Simulation summary

r2SCAN run on Al1 Co4 Mn3 in Im-3m, no. 229 finished: density = 7.79 g/cm³, cohesive energy = 4.26 eV/atom, states at Fermi level = 0.51 per eV per atom
r2SCAN run on B4 Gd1 Sc1 in P6/mmm, no. 191 finished: shear modulus = 166 GPa, Young's modulus = 378 GPa